Calculated properties

When CsZnCoF6 in Imma, No. 74 is calculated with r2SCAN+U, the net magnetic moment is 0.00 μB/atom.
We ran GGA-PBE on cesium europium trichloride (CsEuCl3) in Pnma, No. 62 and found that its net magnetic moment is 1.40 μB/atom.
When caesium metaphosphate (CsPO3) in P21/c, No. 14 is calculated with r²SCAN, the net magnetic moment is 0.00 μB/atom.
We ran r2SCAN+rVV10 on CsNaS3 in Cmc21, No. 36 and found that its net magnetic moment is 0.00 μB/atom.
When KLi3TiO4 in Fmm2, No. 42 is calculated with r2SCANh, the net magnetic moment is 0.00 μB/atom.
When LuZrHgGa2 in Pmc21, No. 26 is calculated with r²SCAN, the net magnetic moment is 0.00 μB/atom.
We ran r²SCAN on Li2SiS3 in P42/mnm, No. 136 and found that its net magnetic moment is 0.00 μB/atom.
When BaAu2S2 in I4/mmm, No. 139 is calculated with HSEsol, the net magnetic moment is 0.00 μB/atom.
We ran r2SCAN+rVV10 on K4NiPdC4 in P-3m1, No. 164 and found that its net magnetic moment is 0.00 μB/atom.
We ran r2SCAN+rVV10 on BaHfF6 in P21212 and found that its net magnetic moment is 0.00 μB/atom.
When ThNiP2 in P4/nmm, No. 129 is calculated with r²SCAN (remark: the magnetic order is undecided), the net magnetic moment is 0.00 μB/atom.
We ran r2SCAN+rVV10 on TiCr2C2Cl2 in P-3m1, No. 164 and found that its net magnetic moment is 0.00 μB/atom.
We ran r²SCAN on CaSnF6 in R-3, No. 148 and found that its net magnetic moment is 0.00 μB/atom.
When AgMgAlF6 in P4/nmm is calculated with r²SCAN, the net magnetic moment is 0.00 μB/atom.
When CeNb3O9 in C2/m, No. 12 is calculated with r²SCAN (remark: the magnetic order is undecided), the net magnetic moment is 0.00 μB/atom.
We ran r²SCAN on PdCuZn2 in Fm-3m, No. 225 and found that its net magnetic moment is 0.00 μB/atom.
When CrSiF6 in P-1, No. 2 is calculated with r2SCAN+rVV10, the net magnetic moment is 0.50 μB/atom.
When YRh8 in I4/mmm, No. 139 is calculated with GGA-PBE, the net magnetic moment is 0.00 μB/atom.
We ran r2SCAN+rVV10 on K2CdO2 in I4/mmm and found that its net magnetic moment is 0.00 μB/atom.
When LiTbMgHg4 in I-4m2, No. 119 is calculated with GGA-PBEsol (remark: 4f moments left out), the net magnetic moment is 0.00 μB/atom.
We ran r2SCAN+U on Gd3FeO6 in Cmc21, No. 36 (remark: the magnetic order is undecided) and found that its net magnetic moment is 0.20 μB/atom.
We ran r²SCAN on Heusler Ir2MnGa and found that its net magnetic moment is 0.00 μB/atom.
When SrNdCrO4 in I4mm, No. 107 is calculated with r2SCAN+U (remark: 4f moments left out), the net magnetic moment is 0.00 μB/atom.
When Cs2AgCuBr6 in Cmmm, No. 65 is calculated with HSEsol, the net magnetic moment is 0.00 μB/atom.
When Y2GeI2 in R-3m, No. 166 is calculated with r2SCAN+D4, the net magnetic moment is 0.00 μB/atom.
When Si3TeO8 in C2, No. 5 is calculated with r²SCAN, the net magnetic moment is 0.00 μB/atom.
We ran r²SCAN on HfCo3Be2 in P6/mmm (remark: the magnetic order is undecided) and found that its net magnetic moment is 0.00 μB/atom.
We ran HSE on Ti2O3(SO4) in F222 and found that its net magnetic moment is 0.00 μB/atom.
We ran GGA-PBE on GdFe2Ni3 in P6/mmm, No. 191 and found that its net magnetic moment is 0.09 μB/atom.
We ran GGA-PBE on Ni2Si3P in Pn-3m, No. 224 and found that its net magnetic moment is 0.00 μB/atom.
When Zr3Ru3As2P in P-62m, No. 189 is calculated with r²SCAN, the net magnetic moment is 0.00 μB/atom.
When Sr6Au2Pb in Immm, No. 71 is calculated with r²SCAN, the net magnetic moment is 0.00 μB/atom.